Calculated properties

With r2SCAN+rVV10, we obtain for In-doped, O-deficient tetragonal ZrO₂ (P42/nmc) with In on 12.5% of cation sites and compensating vacancies on 3.12% of O sites (stress-free, one quasi-random Zr28In4O62 cell) a mean Born effective charge of In of 3.59 e, a mean Born effective charge of Zr of 5.39 e and a mean Born effective charge of O of -2.67 e.
With r2SCAN+rVV10, we obtain for polar orthorhombic (Pca21) Hf₀.₅Zr₀.₅O₂ with In on 12.5% of the cation sites and Nb on 12.5% of the cation sites (stress-free, one quasi-random Hf12Zr12In4Nb4O64 cell) a mean Born effective charge of In of 3.69 e, a mean Born effective charge of Hf of 5.28 e, a mean Born effective charge of Zr of 5.37 e, a mean Born effective charge of Nb of 6.23 e and a mean Born effective charge of O of -2.62 e.
With r2SCAN+rVV10, we obtain for polar orthorhombic (Pca21) ZrO2 with In on 12.5% of the cation sites and Ta on 12.5% of the cation sites (stress-free, one quasi-random Zr24In4Ta4O64 cell) a mean Born effective charge of In of 3.69 e, a mean Born effective charge of Zr of 5.38 e, a mean Born effective charge of Ta of 6.29 e and a mean Born effective charge of O of -2.64 e.
Calculations on In-substituted polar orthorhombic ZrO₂ with In on 6.25% of cation sites and 1.56% of the O sites vacant to compensate it ((111) film at -2% biaxial strain, one quasi-random Zr30In2O63 cell) with r2SCAN+rVV10 yield a mean Born effective charge of In of 3.66 e, a mean Born effective charge of Zr of 5.34 e and a mean Born effective charge of O of -2.66 e.
With r2SCAN+rVV10, we obtain for polar orthorhombic (Pca21) ZrO₂ with In on 6.25% of the cation sites and Nb on 6.25% of the cation sites (stress-free, one quasi-random Zr28In2Nb2O64 cell) a mean Born effective charge of In of 3.71 e, a mean Born effective charge of Zr of 5.39 e, a mean Born effective charge of Nb of 6.25 e and a mean Born effective charge of O of -2.67 e.
With r2SCAN+rVV10, we obtain for polar orthorhombic (Pca21) HfO₂ with In on 6.25% of the cation sites and Ta on 6.25% of the cation sites (stress-free, one quasi-random Hf28In2Ta2O64 cell) a mean Born effective charge of In of 3.66 e, a mean Born effective charge of Hf of 5.21 e, a mean Born effective charge of Ta of 6.18 e and a mean Born effective charge of O of -2.59 e.